Computed values

Within r²SCAN, monoclinic Ra₂AcTaO₆ (space group C2/m) is found to have an electron density-of-states effective mass of 0.92 mₑ, an effective density of states in the conduction band at room temperature of 2.2e+19 cm^-3, an energy offset of the second conduction band from the first of 1.04 eV, an effective mass of a hole (m*h) of 1.8 mₑ, an effective hole mass for density of states calculations of 6.2 mₑ and a 300 K effective density of valence-band states NV of 3.9e+20 cm^-3.
rhombohedral FrRb₄I₅ (space group R3̄m) was studied in r²SCAN+rVV10, where its electron density-of-states effective mass equals 0.37 mₑ, its effective density of states in the conduction band at room temperature equals 5.6e+18 cm^-3, its energy offset of the second conduction band from the first equals 0.37 eV, its effective mass of a hole (m*h) equals 3.6 mₑ, its effective hole mass for density of states calculations equals 4.3 mₑ and its 300 K effective density of valence-band states NV equals 2.2e+20 cm^-3.
rhombohedral CdPaCl₆ (space group R3̄) was studied in r²SCAN+rVV10, where its electron density-of-states effective mass equals 2.3 mₑ, its effective density of states in the conduction band at room temperature equals 8.8e+19 cm^-3, its energy separation to the next conduction band of the same spin equals 0.21 eV, its absolute energy difference between the majority- and minority-spin conduction band edges equals 0.25 eV, its effective hole mass for density of states calculations equals 27 mₑ and its 300 K effective density of valence-band states NV equals 3.6e+21 cm^-3.
Within r²SCAN, Li4NpO5 (space group I4/m) is found to have an electron density-of-states effective mass of 18 mₑ, an effective density of states in the conduction band at room temperature of 1.9e+21 cm^-3, an energy separation to the next conduction band of the same spin of 0.00 eV, an effective hole mass for density of states calculations of 43 mₑ, a 300 K effective density of valence-band states NV of 7.1e+21 cm^-3 and an energy separation to the next valence band of the same spin of 0.00 eV.
Within r²SCAN+rVV10, orthorhombic Ba₄As₂O (space group Cmce) is found to have an electron density-of-states effective mass of 0.42 mₑ, an effective density of states in the conduction band at room temperature of 6.8e+18 cm^-3, an energy offset of the second conduction band from the first of 0.45 eV, an effective mass of a hole (m*h) of 0.62 mₑ, an effective hole mass for density of states calculations of 0.78 mₑ and a 300 K effective density of valence-band states NV of 1.7e+19 cm^-3.
Within r²SCAN+rVV10, orthorhombic (H₃O)CdCl₃ (space group Pnma) is found to have an electron density-of-states effective mass of 0.45 mₑ, an effective density of states in the conduction band at room temperature of 7.5e+18 cm^-3, an energy offset of the second conduction band from the first of 0.43 eV, an effective mass of a hole (m*h) of 2.7 mₑ, an effective hole mass for density of states calculations of 6.4 mₑ and a 300 K effective density of valence-band states NV of 4.1e+20 cm^-3.
Within r²SCAN+rVV10, monoclinic CsLiHgBr₄ (space group P2₁/m) is found to have an electron density-of-states effective mass of 0.59 mₑ, an effective density of states in the conduction band at room temperature of 1.1e+19 cm^-3, an energy offset of the second conduction band from the first of 0.47 eV, an effective mass of a hole (m*h) of 1.3 mₑ, an effective hole mass for density of states calculations of 2.5 mₑ and a 300 K effective density of valence-band states NV of 9.8e+19 cm^-3.
Within r²SCAN+rVV10, tetragonal Ba₈As₅I (space group I4̄) is found to have an electron density-of-states effective mass of 0.74 mₑ, an effective density of states in the conduction band at room temperature of 1.6e+19 cm^-3, an energy offset of the second conduction band from the first of 0.01 eV, an effective mass of a hole (m*h) of 0.92 mₑ, an effective hole mass for density of states calculations of 1.0 mₑ and a 300 K effective density of valence-band states NV of 2.5e+19 cm^-3.